At the LAK on r2SCAN geometries level, an O atom (bonded to 3 In and 1 Zn; 2.79 Å from the defect) at an O vacancy holding two H (charge 0; as two H on metals; the missing O was bonded to 4 In; nearest metals In at 1.9 Å, In at 2.1 Å, In at 2.4 Å, In at 2.6 Å and In at 3.4 Å) in amorphous In-Zn oxide (In:Zn = 2:1) (remark: such values missed their lab check; a learned potential made the glass) shows a quadrupole coupling C_Q of ¹⁷O of -2.34 MHz.

According to HSE06 on r2SCAN geometries, an O atom (bonded to 2 In and 1 Ga at 1.85 to 2.08 Å) in amorphous oxide of In and Ga in the atomic ratio 2:1 (defect-free, quenched sample 3) (remark: such values missed their lab check; a learned potential made the glass) has a quadrupole coupling C_Q of ¹⁷O of 5.63 MHz.

According to HSE06 on r2SCAN geometries, an O atom (bonded to 1 In, 1 Ga and 2 Zn at 1.86 to 2.46 Å) in amorphous In-Ga-Zn oxide (In:Ga:Zn = 3:2:1) (defect-free, quenched sample 4) (remark: such values missed their lab check; a learned potential made the glass) has a quadrupole coupling C_Q of ¹⁷O of 4.09 MHz.

According to LAK on r2SCAN geometries, an O atom (bonded to 2 In and 2 Ga; 3.09 Å from the defect) at interstitial H (charge -1; as H on metal; nearest metals Ga at 1.7 Å, Ga at 1.9 Å, In at 3.3 Å, Ga at 3.4 Å and Ga at 3.4 Å) in amorphous oxide of In and Ga in the atomic ratio 1:2 (remark: such values missed their lab check; a learned potential made the glass; usually not the lowest form at this charge) has a quadrupole coupling C_Q of ¹⁷O of -3.47 MHz.

According to HSE06 on r2SCAN geometries, an O atom (bonded to 1 In and 2 Ga; 2.96 Å from the defect) (the higher in coupling of 2 such) at an O vacancy (charge +2; the missing O was bonded to 1 In, 2 Ga and 1 Zn; nearest metals In at 2.4 Å, Ga at 2.5 Å, Zn at 2.7 Å, Ga at 2.8 Å and Zn at 3.2 Å) in In-Ga-Zn oxide (amorphous, 1:4:1 metal atomic ratio) (remark: such values missed their lab check; a learned potential made the glass; includes a lasting rearrangement of the glass) has a quadrupole coupling C_Q of ¹⁷O of 6.53 MHz.

At the HSE06 on r2SCAN geometries level, an O atom (bonded to 1 Ga and 2 Zn; to 1 Ga and 3 Zn without the defect; 2.80 Å from the defect) at an O vacancy holding one H (charge -1; as H on metal; the missing O was bonded to 2 Ga and 1 Zn; nearest metals Zn at 1.8 Å, Ga at 1.8 Å, Ga at 2.4 Å, Ga at 3.0 Å and Ga at 3.2 Å) in amorphous oxide of Ga and Zn in the atomic ratio 2:1 (remark: such values missed their lab check; a learned potential made the glass; it may ionize in a larger cell; metals trap two of the electrons) shows a quadrupole coupling C_Q of ¹⁷O of 4.25 MHz.

At the r2SCAN meta-GGA level, an O atom (bonded to 2 Ga and 1 Zn; 3.88 Å from the defect) at interstitial H (charge +1; as a hydroxyl; nearest metals Ga at 2.4 Å, Ga at 2.5 Å, Ga at 2.7 Å, Ga at 3.1 Å and Ga at 3.4 Å) in amorphous Ga-Zn oxide (Ga:Zn = 5:1) (remark: such values missed their lab check; a learned potential made the glass; includes a lasting rearrangement of the glass) shows a quadrupole coupling C_Q of ¹⁷O of 5.89 MHz and a field-gradient asymmetry η of 0.82.

At the HSE06 on r2SCAN geometries level, an O atom (bonded to 3 Ga; 3.12 Å from the defect) at an O vacancy (charge 0; the missing O was bonded to 3 Ga; nearest metals Ga at 1.4 Å, Ga at 1.8 Å, Ga at 2.2 Å, Ga at 3.4 Å and Ga at 3.4 Å) in amorphous oxide of In and Ga in the atomic ratio 1:5 (remark: such values missed their lab check; a learned potential made the glass) shows a quadrupole coupling C_Q of ¹⁷O of 5.02 MHz.

At the LAK on r2SCAN geometries level, an O atom (bonded to 1 Ga and 2 Zn; 3.68 Å from the defect) at an O vacancy with one H 2.5 Å away (charge -1; as H on metal; the missing O was bonded to 1 Ga and 3 Zn; the metals nearest to the vacant site are Ga at 1.6 Å, Zn at 1.6 Å, Zn at 1.7 Å, Zn at 2.5 Å and Ga at 3.2 Å) in amorphous Ga-Zn oxide (Ga:Zn = 1:5) (remark: such values missed their lab check; a learned potential made the glass; metals trap two of the electrons, and in HSE06 such forms are almost never as stable as charge +1) shows a quadrupole coupling C_Q of ¹⁷O of 4.97 MHz.

At the LAK on r2SCAN geometries level, an O atom (bonded to 1 Ga and 3 Zn; 3.23 Å from the defect) at an O vacancy holding one H (charge +1; as H on metal; the missing O was bonded to 1 Ga and 2 Zn; nearest metals Zn at 1.7 Å, Zn at 2.0 Å, Ga at 2.9 Å, Ga at 3.0 Å and Ga at 3.4 Å) in amorphous oxide of Ga and Zn in the atomic ratio 1:1 (remark: such values missed their lab check; a learned potential made the glass) shows a quadrupole coupling C_Q of ¹⁷O of 1.83 MHz.

According to r2SCAN meta-GGA, an O atom (bonded to 3 In and 1 Ga; 3.71 Å from the defect) at interstitial H (charge +1; as a hydroxyl; nearest metals Ga at 2.3 Å, Zn at 2.5 Å, In at 2.6 Å, Ga at 3.0 Å and In at 3.2 Å) in In-Ga-Zn oxide (amorphous, 2:3:1 metal atomic ratio) (remark: such values missed their lab check; a learned potential made the glass; the sign means little, as η is near 1) has a quadrupole coupling C_Q of ¹⁷O of 1.93 MHz and a field-gradient asymmetry η of 0.92.

At the HSE06 on r2SCAN geometries level, an O atom (bonded to 3 In; 2.72 Å from the defect) at interstitial H (charge +1; as a hydroxyl; nearest metals In at 2.6 Å, In at 2.6 Å, In at 2.6 Å, In at 2.8 Å and In at 3.4 Å) in amorphous oxide of In and Zn in the atomic ratio 5:1 (remark: such values missed their lab check; a learned potential made the glass) shows a quadrupole coupling C_Q of ¹⁷O of 5.11 MHz.

At the r2SCAN meta-GGA level, an O atom (bonded to 1 In and 2 Zn; to 1 In and 3 Zn without the defect; 2.59 Å from the defect) at an O vacancy holding two H (charge 0; as one H on metal and a hydroxyl; the missing O was bonded to 2 In and 1 Ga; nearest metals Ga at 1.9 Å, In at 2.3 Å, In at 2.5 Å, Zn at 3.2 Å and Zn at 3.8 Å) in amorphous In-Ga-Zn oxide (In:Ga:Zn = 5:1:6) (remark: such values missed their lab check; a learned potential made the glass; it may ionize in a larger cell; the sign means little, as η is near 1) shows a quadrupole coupling C_Q of ¹⁷O of -3.95 MHz and a field-gradient asymmetry η of 0.96.

According to LAK on r2SCAN geometries, an O atom (bonded to 1 In and 2 Ga; 2.68 Å from the defect) at interstitial H (charge -1; as H on metal; nearest metals Ga at 1.7 Å, Ga at 2.0 Å, In at 3.1 Å, In at 3.1 Å and In at 3.3 Å) in amorphous oxide of In and Ga in the atomic ratio 1:1 (remark: such values missed their lab check; a learned potential made the glass; usually not the lowest form at this charge) has a quadrupole coupling C_Q of ¹⁷O of 4.84 MHz.

At the r2SCAN meta-GGA level, an O atom (bonded to 1 In, 1 Ga and 1 Zn at 1.85 to 2.04 Å) in In-Ga-Zn oxide (amorphous, 1:2:1 metal atomic ratio) (defect-free, quenched sample 5) (remark: such values missed their lab check; a learned potential made the glass) shows a quadrupole coupling C_Q of ¹⁷O of 4.55 MHz and a field-gradient asymmetry η of 0.16.